Simulation summary

AgW4 [I4/m, no. 87] | r2SCAN | density of states within about 0.2 eV of the Fermi level 0.724 states/eV per atom | shear modulus (Hill average) 81.60 GPa | Young's modulus (Hill average) 221.8 GPa | elastic constant C11 370.9 GPa | elastic constant C12 172.7 GPa | elastic constant C13 225.2 GPa
Sn2CoMg [Cmcm, no. 63] | revTPSS | density of states within about 0.2 eV of the Fermi level 0.386 states/eV per atom
FeSc2Mg [P4/mmm, no. 123], under biaxial strain of +2% in the (001) plane | AM05 | density of states within about 0.2 eV of the Fermi level 0.504 states/eV per atom | mean in-plane stress, positive in tension 2.650 GPa
A15 V3Ge [Pm-3n, no. 223], uniaxial strain ε = +1% along [110] | r2SCAN | density of states within about 0.2 eV of the Fermi level 1.393 states/eV per atom | energy relative to the unstrained cell 0.303 meV/atom | uniaxial stress, positive in tension 1.285 GPa
Nb3HfC3Si [R3m, no. 160] | mBEEF | density of states within about 0.2 eV of the Fermi level 0.444 states/eV per atom
Ti3MoAl2 [P-3m1], +0.75% uniaxial strain along [0001] | MS-B86bl (remark: doubtful: the average over energy may be far from the value at the Fermi level itself, and can even change the other way) | density of states within about 0.2 eV of the Fermi level 0.411 states/eV per atom
Hf2VIn [P4/mmm] | revTPSS | density of states within about 0.2 eV of the Fermi level 1.038 states/eV per atom | mean Fermi velocity 2.860 10⁵ m/s
InCu4Ca [F-43m, no. 216], P = 6 GPa | r2SCAN | density of states within about 0.2 eV of the Fermi level 0.421 states/eV per atom
AlIrLu [P-62m, no. 189], under biaxial strain of -1.2% in the (0001) plane | PBEsol | density of states within about 0.2 eV of the Fermi level 0.645 states/eV per atom | energy relative to the unstrained cell 1.839 meV/atom | mean in-plane stress, positive in tension -0.817 GPa
Cu5NiRh4 [P3m1, no. 156], lattice parameters set to Co4NiCu5 values | HSE06 | density of states within about 0.2 eV of the Fermi level 0.390 states/eV per atom | spin polarisation near the Fermi level -10.68 % | largest spin moment on one atom 1.003 μB
Al2WTi2 [C2/m, no. 12], under biaxial strain of -2.4% in the (001) plane | optB88-vdW | density of states within about 0.2 eV of the Fermi level 0.646 states/eV per atom
PdPt5Ta4 [P4/mmm, no. 123], +4.5% [100] uniaxial strain, lateral dimensions fixed | PBEsol | density of states within about 0.2 eV of the Fermi level 0.742 states/eV per atom | uniaxial stress, positive in tension 14.80 GPa
In4AuAg2 [C2/m, no. 12], lattice parameters set to Pd2AuIn4 values | r2SCAN | density of states within about 0.2 eV of the Fermi level 0.332 states/eV per atom
Pd6AuCr [P4/mmm, no. 123] | r²SCAN-L (remark: not the ground state) | density of states within about 0.2 eV of the Fermi level 1.336 states/eV per atom | spin polarisation near the Fermi level 30.97 % | largest spin moment on one atom 2.970 μB
LiCu3 [Pm-3m] | r²SCAN+SOC (remark: doubtful: the k-mesh, or the interpolation on it, may be too coarse) | density of states within about 0.2 eV of the Fermi level 0.331 states/eV per atom | mean Fermi velocity 7.747 10⁵ m/s
AlMn [Pm-3m, no. 221] | LDA (VWN) | density of states within about 0.2 eV of the Fermi level 1.093 states/eV per atom | mean Fermi velocity 2.648 10⁵ m/s | spin polarisation near the Fermi level -82.82 % | largest spin moment on one atom 1.784 μB [expt.: AlMn (τ, P4/mmm): ordered moment = 1.94 μB (for Mn)]
NiVNb2 [Ama2, no. 40], uniaxial strain ε = -0.8% along [010] | r2SCAN | density of states within about 0.2 eV of the Fermi level 1.279 states/eV per atom | energy relative to the unstrained cell 0.583 meV/atom | uniaxial stress, positive in tension -1.631 GPa
VHfS4 [C2/m, no. 12], lattice parameters set to HfSnS4 values | LAK | density of states within about 0.2 eV of the Fermi level 0.246 states/eV per atom | spin polarisation near the Fermi level 84.22 % | largest spin moment on one atom 1.200 μB
Mg3Y3RhAgCu [P-6] | HSE06 (remark: doubtful) | density of states within about 0.2 eV of the Fermi level 0.632 states/eV per atom
Zr3Se2Te4 [P-3m1], -0.75% biaxial strain in the (0001) plane | r²SCAN+rVV10 | density of states within about 0.2 eV of the Fermi level 0.251 states/eV per atom | energy relative to the unstrained cell 1.098 meV/atom | mean in-plane stress, positive in tension -0.713 GPa
NaCl-type GaTe, uniaxial strain ε = +1.5% along [001] | HSE06 | density of states within about 0.2 eV of the Fermi level 0.380 states/eV per atom | mean Fermi velocity 11.41 10⁵ m/s | energy relative to the unstrained cell -1.253 meV/atom | uniaxial stress, positive in tension -0.987 GPa
ZrY2N3 [P-3m1, no. 164] | HSEsol | density of states within about 0.2 eV of the Fermi level 0.155 states/eV per atom
B2 MnNi [Pm-3m, no. 221] | HSE06 | density of states within about 0.2 eV of the Fermi level 0.134 states/eV per atom | spin polarisation near the Fermi level 100 % | largest spin moment on one atom 4.072 μB
SnAg8 [I4/mmm, no. 139] | BLYP (remark: doubtful) | density of states within about 0.2 eV of the Fermi level 0.229 states/eV per atom
Ni2Se [Cmcm] | vdW-DF-cx | density of states within about 0.2 eV of the Fermi level 1.171 states/eV per atom
Ni2TiHfSi2 [Amm2, no. 38], (001) plane strained biaxially by +3%, remaining dimensions unchanged | LDA (remark: doubtful: the average over energy may be far from the value at the Fermi level itself, and can even change the other way) | density of states within about 0.2 eV of the Fermi level 0.607 states/eV per atom
CaPdNiGa2 [I-4m2], at 2.5 GPa | PBEsol | density of states within about 0.2 eV of the Fermi level 0.488 states/eV per atom
ZnCu2IrSc4 [R-3m, no. 166] | HSE06 | density of states within about 0.2 eV of the Fermi level 0.537 states/eV per atom
AlB3As4 [R3m, no. 160], lattice parameters set to AlB3P4 values | OFR2 | density of states within about 0.2 eV of the Fermi level 0.102 states/eV per atom
LaPtAlGe [Cmcm], +2% uniaxial strain along [010], other dimensions held | r2SCAN | density of states within about 0.2 eV of the Fermi level 0.586 states/eV per atom | energy relative to the unstrained cell 3.881 meV/atom | uniaxial stress, positive in tension 2.960 GPa
AgWSr2O6 [C2/m, no. 12] | optB88-vdW | density of states within about 0.2 eV of the Fermi level 0.304 states/eV per atom
L12 TiPd3 [Pm-3m], -3.6% uniaxial strain along [111] | PBEsol | density of states within about 0.2 eV of the Fermi level 0.546 states/eV per atom | mean Fermi velocity 2.189 10⁵ m/s | energy relative to the unstrained cell 20.16 meV/atom | uniaxial stress, positive in tension -12.39 GPa